Calculated properties

Task: estimate the r²SCAN+rVV10 result for trigonal CsLiNpBr6 (P-31c).
Answer: in-plane (ab) hole effective mass 31 mₑ

Q: What does DFT (r2SCAN) give for orthorhombic LiHgZn2F8 (Cmmm)?
A: The shortest Zn–F bond length is 1.99 Å, the shortest Li–F bond length is 2.00 Å and the shortest Hg–F bond length is 2.11 Å.

Task: estimate the r²SCAN+U result for wurtzite CoO (P63mc).
Answer: Vzz at the Co nucleus -0.63 ×10²¹ V/m², η of the EFG at Co 0.13, modulus of the cobalt nuclear quadrupole coupling e²Qq/h 6.36 MHz, maximum cobalt nuclear quadrupole resonance (NQR) frequency 1.36 MHz, Vzz at the O nucleus -0.16 ×10²¹ V/m² and η of the EFG at O 0.94

Q: What does DFT (r2SCAN) give for MgRh2B2 (Fddd)?
A: The intraband plasma frequency is 1.71 eV, the r.m.s. Fermi speed is 5.02 ×10⁵ m/s, the product of electrical resistivity ρ and carrier mean free path λ is 89.7 ×10⁻¹⁶ Ω m², the minimum plasma energy ħω_p is 1.03 eV, the highest plasma frequency ωp in any direction is 2.29 eV and the resistivity–mean free path product along the best axis is 53.1 ×10⁻¹⁶ Ω m².

Q: What does DFT (r2SCAN) give for Li3GaAl2O6 (C2/m)?
A: The me* is 0.55 mₑ.

Q: What does r²SCAN with spin–orbit coupling give for trigonal CeCu2P2 (P-3m1)?
A: The Eg (r2SCAN+SOC) is 0.28 eV.

Task: estimate the DFT (r2SCAN) result for cubic Rh2HfGa (Fm-3m).
Answer: L* 72, CIELAB a* 5, CIELAB yellow-blue coordinate b* 4 and chroma C* 7

Q: What does DFT (r2SCAN) give for tetragonal HfRh4Ga3 (P4/mmm)?
A: The modulus of rigidity (G) is 72.1 GPa, the modulus of elasticity is 194 GPa, the ν is 0.34, the ρ is 11.5 g cm⁻³, the bulk modulus B is 208 GPa and the Ranganathan–Ostoja-Starzewski anisotropy index is 0.80.

Q: What does DFT (r2SCAN) give for Pd6PtAu5 (Cmmm)?
A: The absorptive part of the interband relative permittivity at 3 eV is 11 and the absorptive part of the interband relative permittivity at 5 eV is 4.9.

Task: estimate the r²SCAN+rVV10 result for triclinic C14H14N12O6Zn (P-1).
Answer: elastic constant C11 28.3 GPa, elastic constant C12 10.4 GPa, elastic constant C13 19.8 GPa, elastic constant C22 35.1 GPa, elastic constant C23 21.5 GPa and elastic constant C33 40.2 GPa

Task: estimate the r²SCAN with spin–orbit coupling result for monoclinic Na3Cd2AuO6 (C2/m).
Answer: Eg (r2SCAN+SOC) 1.82 eV

Task: estimate the DFT (r2SCAN) result for hexagonal MgFe6Sn6 (P6/mmm).
Answer: absorptive part of the interband relative permittivity at 3 eV 20 and absorptive part of the interband relative permittivity at 5 eV 10

Q: What does r²SCAN+rVV10 give for tetragonal Ta2Se8I (I422)?
A: The elastic constant C11 is 40.5 GPa, the elastic constant C12 is 19.6 GPa, the elastic constant C13 is 7.1 GPa, the elastic constant C33 is 123 GPa, the elastic constant C44 is 2.4 GPa and the elastic constant C66 is 23.2 GPa.
When it is measured, the C44 is 1.4 GPa (single crystal, near the Peierls transition temperature range (260 K), ultrasonic).

Task: estimate the DFT (r2SCAN) result for cubic SrMg3Ni (Pm-3m).
Answer: Vzz at the Sr nucleus 0.00 ×10²¹ V/m², Vzz at the Mg nucleus -2.89 ×10²¹ V/m², η of the EFG at Mg 0.00, modulus of the magnesium nuclear quadrupole coupling e²Qq/h 13.9 MHz, maximum magnesium nuclear quadrupole resonance (NQR) frequency 4.17 MHz and Vzz at the Ni nucleus 0.00 ×10²¹ V/m²

Q: What does DFT (r2SCAN) give for Ba3CoC4 (C2/m)?
A: The volume is 21.2 Å³ per atom.

Task: estimate the DFT (r2SCAN) result for tetragonal ZnRuTaO6 (P4_2nm).
Answer: mean Zn Bader volume 8.6 Å³, mean Ru Bader volume 9.7 Å³, mean Ta Bader volume 9.0 Å³ and mean O Bader volume 12.1 Å³

Q: What does DFT (r2SCAN) give for Ru3Ir5 (I-4m2)?
A: The maximum ρλ over the transport axes is 5.81 ×10⁻¹⁶ Ω m².

Task: estimate the DFT (r2SCAN) result for Ca2Ir5B4 (Fmmm).
Answer: ⟨q_Bader⟩(Ca) 1.44 e, ⟨q_Bader⟩(Ir) -0.63 e and ⟨q_Bader⟩(B) 0.07 e

Task: estimate the r²SCAN+U result for monoclinic Sr3ZrV2O9 (C2).
Answer: electron DOS mass mde 2.8 mₑ, effective density of states in the conduction band at 300 K 1.1e+20 cm^-3, spacing of the two lowest conduction bands in the spin channel of the CBM 0.51 eV, hole eff. mass 3.7 mₑ, density-of-states mass md* for holes 4.0 mₑ and VB effective density of states at 300 K 2e+20 cm^-3

Task: estimate the r²SCAN+rVV10 result for monoclinic K2Tl3InI6 (C2/m).
Answer: shortest In–I bond length 3.47 Å, shortest K–I bond length 3.47 Å and shortest Tl–I bond length 3.49 Å

Q: What does r²SCAN+rVV10 give for triclinic H2Te2S4 (P1)?
A: The me* is 0.60 mₑ.

Task: estimate the r²SCAN+U result for rhombohedral SrMn(SO4)2 (R-3).
Answer: ⟨q_Bader⟩(Sr) 1.73 e, ⟨q_Bader⟩(Mn) 1.65 e, ⟨q_Bader⟩(S) 4.07 e and ⟨q_Bader⟩(O) -1.44 e

Task: estimate the DFT (r2SCAN) result for tetragonal Sc2ZrSnB (P4/mmm).
Answer: number of electrons in occupied 5p states per Sn atom 3.3, occupied Sn 5p band center relative to the Fermi level -2.52 eV, number of electrons in occupied 2p states per B atom 2.7 and occupied B 2p band center relative to the Fermi level -2.05 eV

Task: estimate the DFT (r2SCAN) result for tetragonal Sr2MnRh3As4 (P-4m2).
Answer: number of electrons in occupied 3d states per Mn atom 5.6, occupied Mn 3d band center relative to the Fermi level -3.24 eV, number of electrons in occupied 4d states per Rh atom 8.5, occupied Rh 4d band center relative to the Fermi level -2.60 eV, number of electrons in occupied 4s states per As atom 1.7 and occupied As 4s band center relative to the Fermi level -11.58 eV